At the r²SCAN with HSE06 band edges level, niobium on the tantalum site (Nb_{Ta}) in B-tantalum pentoxide (C2/c) (in the growth environment that most promotes this defect) (remark: further charges may be stable) shows a defect formation energy of the 0 charge state for E_F at the valence band edge of 0.11 eV, a defect formation energy of the -1 charge state for E_F at the valence band edge of 4.41 eV and a defect formation energy of the -2 charge state for E_F at the valence band edge of 9.24 eV.
According to r²SCAN with HSE06 band edges, lithium on the cadmium site (Li_{Cd}) in Na₃Cd₂AsO₆ (C2/m) (in the growth environment that most promotes this defect) (remark: further charges may be stable) has a formation energy ΔE_f with the Fermi level at the center of the bandgap of 0.65 eV.
According to DFT-HSE06, F on O's site next to a vacancy of O in rhombohedral LaAlO3 (R-3c) has a pair binding energy (E_F at the VBM, positive = bound) of -0.31 eV, a pair binding energy (E_F at midgap, positive = bound) of -0.31 eV, a pair binding energy (E_F at the CBM, positive = bound) of -0.07 eV and a pair binding energy (neutral defects, positive = bound) of -0.07 eV.
At the DFT-r2SCAN level, HgCd5O6 (C2/m) shows a square root of the per-axis mean-square displacement (MSD) of Hg at 0 K of 0.033 Å, a square root of the per-axis mean-square displacement (MSD) of Cd at 0 K of 0.037 Å and a square root of the per-axis mean-square displacement (MSD) of O at 0 K of 0.062 Å.
According to r²SCAN shifted to the HSE06 gap, Sr₂Ag₂F₇ (C2/m) has a refractive index at a wavelength of 589 nm of 1.15.
At the r²SCAN+rVV10 level, ZnAl₂TeSe₃ (P1) shows a square root of the per-axis mean-square displacement (MSD) of Zn at 298 K of 0.116 Å, a square root of the per-axis mean-square displacement (MSD) of Al at 298 K of 0.102 Å, a square root of the per-axis mean-square displacement (MSD) of Te at 298 K of 0.100 Å and a square root of the per-axis mean-square displacement (MSD) of Se at 298 K of 0.102 Å.
At the r²SCAN + spin-orbit coupling level, Sc₂Ti₂BiSb (I4mm) shows an orbital magnetic moment of titanium with spins along [110] of -0.023 Bohr magnetons.
At the r²SCAN + spin-orbit coupling level, La3MnFeS7 (P63) shows a Mn orbital moment for magnetization along the c axis of 0.007 Bohr magnetons, a Fe orbital moment for magnetization along the c axis of 0.034 Bohr magnetons, a Mn orbital magnetic moment (spin quantization axis along a) of 0.007 Bohr magnetons and a Fe orbital magnetic moment (spin quantization axis along a) of 0.034 Bohr magnetons.
According to DFT-r2SCAN, Ag₃AuO₂ (R3̄m) has an EFG V_zz (Au) of -35.4 ×10²¹ V/m², an EFG asymmetry parameter η at the Au site of 0.00, an abs(C_Q) for Au of 468 MHz and a highest NQR transition frequency for Au of 234 MHz.
At the DFT-r2SCAN level, CaAuAl (P4/nmm) shows an EFG V_zz (Au) of 3.26 ×10²¹ V/m² and an EFG asymmetry parameter η at the Au site of 0.00.
According to r²SCAN+U, FeVMoO₇ (P1̄) (T/K = 300) has a frequency at which the normalised accumulated lattice thermal conductivity for 100 nm crystallites reaches 50% of 95 cm⁻¹.
According to r²SCAN + spin-orbit coupling, Cr₂FeN (Cmcm) has a magnetic anisotropy energy density of 0.57 MJ/m³ and an anisotropy energy E_ani of 0.051 meV per magnetic atom.
At the DFT-r2SCAN level, the 189Os Mössbauer effect in Y₂Os₂Ge₂B (C2/m) shows an Os isomer shift relative to a ¹⁸⁹Ir source of -0.26 mm/s, a signed quadrupole coupling constant (QCC) of Os of -6.44 mm/s, an EFG V_zz (Os) of -9.05 ×10²¹ V/m² and an EFG asymmetry parameter η at the Os site of 0.86.
At the DFT-r2SCAN level, NiPt6Sb (Fmmm) shows a Curie temperature T_C of 95 K, a magnetic transition temperature (MFA) of 102 K, a Weiss constant θ of 102 K and a magnon band width of 69 meV.
According to r²SCAN + spin-orbit coupling, Ti2Co2Pt (Cmcm) has a magnetic anisotropy energy density of 0.091 MJ/m³ and an anisotropy energy E_ani of 0.019 meV per magnetic atom.
According to DFT-r2SCAN, AuGeSiP₃ (Cm) has an EFG asymmetry parameter η at the Si site of 0.04.